Computed values

| formula | system | functional | remark | static permittivity along a | static permittivity along b | static permittivity along c |
|---|---|---|---|---|---|---|
| Al-doped rutile TiO2 with 2 Al replacing Ti and 1 O vacancy per 8 formula units | (110) film, biaxial strain η = +2%, minimum-energy configuration among those sampled, Cm space group, ideal rutile coordinates with a ≤ b, single domain, strain-clamped, at 0 K | r2SCAN+rVV10 with its own Born charges and ε∞ | this method missed its lab check; the cell is polar, so this may be a frozen ferroelectric's response; undoped rutile TiO2 comes out much too soft | 42.2 | 42.2 | 74.5 |
| perovskite SrTiO3 | (001) film clamped to the lattice of SrVO3, space group I4cm, pseudocubic axes a ≤ b, single domain at 0 K and fixed strain | r2SCAN+rVV10 with its own Born charges and ε∞ | this method missed its lab check; the cell is polar, so this may be a frozen ferroelectric's response; omits the quantum motion that keeps real SrTiO3 non-polar | 98.1 | 98.1 | 54.6 |